DFT results

Task: estimate the PBEsol ΔSCF on r2SCAN+rVV10 geometries result for a C atom (in C6H18HfN3O3; bonded to 2 H, N and O) of the adsorbed product of the step O-Hf(NMe2)3* + O3 → O-Hf(NMe2)2(NMeCH2-OOOH)* (earlier: Hf(NMe2)4 binds at O-H and loses NMe2 as HNMe2) on ($\bar{1}$11)-oriented monoclinic HfO$_2$ after surface hydroxylation (2.3 × 10¹⁴ terminal and 2.3 × 10¹⁴ bridging OH groups/cm²) (coverage = 0.76/nm2) (remark: not checked against measurements; the product may have lower forms).
Answer: C 1s CLS vs. the C site with one N and 3 H as bonded neighbours in gas-phase TDMAHf 0.67 eV

Q: What does PBEsol ΔSCF on r2SCAN+rVV10 geometries give for a C atom (in C9H17HfN2O3; bonded to H, 2 C and Hf) of the adsorbed product of the step O-Hf(C5H5)(NMe2)2* + O3 → O-Hf(NMe2)2(C5H5O3)* (earlier: HfCp(NMe2)3 binds at O-H and loses NMe2 as HNMe2) on (101)-oriented α-cristobalite SiO$_2$ with a single-silanol surface concentration of 4.9 × 10¹⁴ cm⁻² (coverage = 0.61/nm2) (remark: not checked against measurements; the product may have lower forms)?
A: The C 1s core-level shift (CLS) referenced to the C atom with H, 2 C and Hf neighbors in an isolated HfCp(NMe2)3 molecule is -0.81 eV.

Q: What does r2SCAN ΔSCF on r2SCAN+rVV10 geometries give for a C atom (in CH3; bonded to 3 H, and to Ga of the surface) of reacted InMe3 (split into CH3In (on Ga and N), CH3 (on N) and CH3 (on Ga)) on pristine GaN (10$\bar{1}$0) facet (coverage = 1.01/nm2) (remark: not checked against measurements; other products may be lower)?
A: The chemical shift ΔE$_b$ of the C 1s core level relative to C with 3 H and one In as bonded neighbours in an isolated In(CH3)3 molecule is -1.09 eV, the initial-state part of the C 1s shift (relative to C bonded to 3 H and In in gaseous InMe3) is 0.28 eV and the final-state (screening) part of the C 1s shift (relative to C bonded to 3 H and In in gaseous InMe3) is -1.37 eV.

Task: estimate the r2SCAN ΔSCF on r2SCAN+rVV10 geometries result for a C atom (bonded to O and Cr; one of 5 alike) of intact adsorbed Cr(CO)6 on bare Si(100), with buckled dimers (p(2×2)) (coverage 0.85 per nm²) (remark: not checked against measurements; less sure, as electrons probably drifted into a level that the hole pulls down).
Answer: C 1s CLS vs. gaseous Cr(CO)$_6$ (C site bonded to O and Cr) -1.61 eV and final-state (screening) part of the C 1s shift (relative to C bonded to O and Cr in gaseous Cr(CO)6) -1.69 eV